First-principles data

At the r2SCAN+rVV10 level, C4H5ErN2O7S in P2_1/c, no. 14 shows an average Bader volume of Er of 12.2 Å^3, an average Bader volume of C of 7.7 Å^3, an average Bader volume of O of 15.4 Å^3, an average Bader volume of N of 13.5 Å^3, an average Bader volume of H of 3.4 Å^3 and an average Bader volume of S of 3.5 Å^3.
According to r2SCAN, La5CuS8 in I-4, no. 82 has an average Bader volume of La of 20.3 Å^3, an average Bader volume of Cu of 15.5 Å^3 and an average Bader volume of S of 26.4 Å^3.
According to r2SCAN+U, TlCoCl3 in P63/mmc has an average Bader volume of Tl of 31.6 Å^3, an average Bader volume of Co of 10.3 Å^3 and an average Bader volume of Cl of 27.3 Å^3.
According to r2SCAN+rVV10, Ag(C6H4N2)2(NO3) in C2 has an average Bader volume of Ag of 20.1 Å^3, an average Bader volume of C of 10.0 Å^3, an average Bader volume of O of 14.5 Å^3, an average Bader volume of N of 15.1 Å^3 and an average Bader volume of H of 5.6 Å^3.
According to r2SCAN, Nb3Ru4Cu in I4/mmm has an average Bader volume of Nb of 12.6 Å^3, an average Bader volume of Ru of 17.6 Å^3 and an average Bader volume of Cu of 11.9 Å^3.
At the r2SCAN level, Na3MnCr2Se6 in C2/m, no. 12 shows an average Bader volume of Na of 9.4 Å^3, an average Bader volume of Mn of 11.4 Å^3, an average Bader volume of Cr of 10.9 Å^3 and an average Bader volume of Se of 31.7 Å^3.
According to r2SCAN+rVV10, Ba2AgZrTe5 in Cmc2_1, no. 36 has an average Bader volume of Ag of 22.9 Å^3, an average Bader volume of Ba of 27.7 Å^3, an average Bader volume of Zr of 15.8 Å^3 and an average Bader volume of Te of 41.3 Å^3.
According to r2SCAN+U, mozartite CaMnSiO4(OH) has an average Bader volume of Ca of 11.6 Å^3, an average Bader volume of Mn of 7.7 Å^3, an average Bader volume of H of 1.1 Å^3, an average Bader volume of Si of 2.9 Å^3 and an average Bader volume of O of 13.8 Å^3.
According to r2SCAN, Zr2TiZn6 in P6/mmm has an average Bader volume of Zr of 15.5 Å^3, an average Bader volume of Ti of 12.5 Å^3 and an average Bader volume of Zn of 17.3 Å^3.
At the r2SCAN level, Li3Ag3ZnF8 in R-3m, no. 166 shows an average Bader volume of Li of 2.9 Å^3, an average Bader volume of Ag of 17.5 Å^3, an average Bader volume of Zn of 8.1 Å^3 and an average Bader volume of F of 13.2 Å^3.
According to r2SCAN, Sc3Ni2Ga9 in Immm, no. 71 has an average Bader volume of Sc of 11.9 Å^3, an average Bader volume of Ni of 14.7 Å^3 and an average Bader volume of Ga of 17.6 Å^3.
According to r2SCAN, La2Ni6AlSi in C2/m, no. 12 has an average Bader volume of La of 21.7 Å^3, an average Bader volume of Ni of 16.3 Å^3, an average Bader volume of Al of 9.4 Å^3 and an average Bader volume of Si of 15.6 Å^3.
According to r2SCAN, K3ScOs2O9 in P-3m1, no. 164 has an average Bader volume of K of 15.3 Å^3, an average Bader volume of Sc of 8.3 Å^3, an average Bader volume of Os of 9.9 Å^3 and an average Bader volume of O of 12.2 Å^3.
At the r2SCAN level, β-Gd2B4O9 shows an average Bader volume of Gd of 13.8 Å^3, an average Bader volume of B of 1.2 Å^3 and an average Bader volume of O of 12.1 Å^3.
According to r2SCAN, HfZrSi in Fmmm has an average Bader volume of Hf of 18.6 Å^3, an average Bader volume of Zr of 17.1 Å^3 and an average Bader volume of Si of 21.1 Å^3.
According to r2SCAN, Fr4RbHg3F12 in Im-3m has an average Bader volume of Fr of 38.8 Å^3, an average Bader volume of Rb of 22.6 Å^3, an average Bader volume of Hg of 17.2 Å^3 and an average Bader volume of F of 15.8 Å^3.
According to r2SCAN, YBiGeO5 in Pbca, no. 61 has an average Bader volume of Y of 12.4 Å^3, an average Bader volume of Bi of 20.4 Å^3, an average Bader volume of Ge of 7.8 Å^3 and an average Bader volume of O of 14.5 Å^3.
According to r2SCAN+rVV10, phosphoryl tribromide (POBr3) in Pnma, no. 62 has an average Bader volume of P of 8.5 Å^3, an average Bader volume of O of 19.0 Å^3 and an average Bader volume of Br of 36.2 Å^3.
According to r2SCAN, Li2ReF6 in P4_2/mnm, no. 136 has an average Bader volume of Li of 3.0 Å^3, an average Bader volume of Re of 11.6 Å^3 and an average Bader volume of F of 13.6 Å^3.
At the r2SCAN+U level, VSiF6 in R-3, no. 148 shows an average Bader volume of V of 10.5 Å^3, an average Bader volume of Si of 2.3 Å^3 and an average Bader volume of F of 13.2 Å^3.
At the r2SCAN+U level, La2Co2O5 in Pnma, no. 62 shows an average Bader volume of La of 18.5 Å^3, an average Bader volume of Co of 10.3 Å^3 and an average Bader volume of O of 13.4 Å^3.
At the r2SCAN level, CaGe2O5 in Pbam shows an average Bader volume of Ca of 11.1 Å^3, an average Bader volume of Ge of 6.6 Å^3 and an average Bader volume of O of 12.5 Å^3.
At the r2SCAN level, RbLaMo2O8 in P4/nnc, no. 126 shows an average Bader volume of Rb of 26.6 Å^3, an average Bader volume of La of 18.1 Å^3, an average Bader volume of Mo of 10.8 Å^3 and an average Bader volume of O of 16.3 Å^3.
According to r2SCAN, Mg3HfFe8 in R3m, no. 160 has an average Bader volume of Mg of 5.8 Å^3, an average Bader volume of Hf of 15.6 Å^3 and an average Bader volume of Fe of 17.4 Å^3.
According to r2SCAN+rVV10, La6As3P2Te in C2/m, no. 12 has an average Bader volume of La of 23.0 Å^3, an average Bader volume of As of 35.7 Å^3, an average Bader volume of P of 34.4 Å^3 and an average Bader volume of Te of 39.9 Å^3.
According to r2SCAN, U2FeAl20 in I-42m, no. 121 has an average Bader volume of U of 23.4 Å^3, an average Bader volume of Fe of 35.4 Å^3 and an average Bader volume of Al of 15.9 Å^3.
According to r2SCAN+rVV10, C16H12Br2CuN4 in P-1, no. 2 has an average Bader volume of Cu of 11.9 Å^3, an average Bader volume of C of 9.9 Å^3, an average Bader volume of N of 11.8 Å^3, an average Bader volume of H of 6.4 Å^3 and an average Bader volume of Br of 39.6 Å^3.
At the r2SCAN level, Zr4InC2S in P-6m2 shows an average Bader volume of Zr of 13.7 Å^3, an average Bader volume of In of 29.6 Å^3, an average Bader volume of C of 15.1 Å^3 and an average Bader volume of S of 21.2 Å^3.
At the r2SCAN level, Sr3Mg4Au4 in Immm, no. 71 shows an average Bader volume of Sr of 20.1 Å^3, an average Bader volume of Mg of 8.9 Å^3 and an average Bader volume of Au of 44.9 Å^3.
According to r2SCAN, Bi4Ru6O19 in P1, no. 1 has an average Bader volume of Bi of 18.4 Å^3, an average Bader volume of Ru of 9.8 Å^3 and an average Bader volume of O of 12.1 Å^3.
According to r2SCAN+U, AgCr2O6 in P-1, no. 2 has an average Bader volume of Ag of 16.7 Å^3, an average Bader volume of Cr of 7.7 Å^3 and an average Bader volume of O of 16.3 Å^3.
At the r2SCAN level, Pd8AgBi2 in C2/m, no. 12 shows an average Bader volume of Pd of 16.6 Å^3, an average Bader volume of Ag of 15.9 Å^3 and an average Bader volume of Bi of 19.4 Å^3.